Calculated properties

[optB88-vdW//rev-vdW-DF2] cyclo[C(CH2CH3)CH2CH2CH2CHCH]* + * → cyclo[C(CH2CH3)CH2CH2CHCHCH]* + H* over Ru(10-11) (remark: the same calculation in rev-vdW-DF2 missed its lab check): activation energy (Ea) relative to the adsorbed reactant state = 0.14 eV
[RPBE//rev-vdW-DF2] Mo(CH3)F5* dissociation into MoF5* and CH3* on Mo(321) (remark: further bonds break past the saddle): activation energy (Ea) relative to the adsorbed reactant state = 0.00 eV